Formula & Symmetry & System & Method & Result \\
\hline
LaScIn2O6 & R-3 & -1.6% uniaxial strain parallel to [11-20] & r2SCAN+rVV10 & strain-induced change in total energy 2.194 meV/atom; uniaxial stress (+ tensile, − compressive) -2.902 GPa \\
PbSnSSe & P2/m & +1.6% biaxial strain in the (010) plane, other dimensions held & r2SCAN+rVV10+SOC & strain-induced change in total energy 5.338 meV/atom; ⟨σ∥⟩ (tension positive) 1.914 GPa \\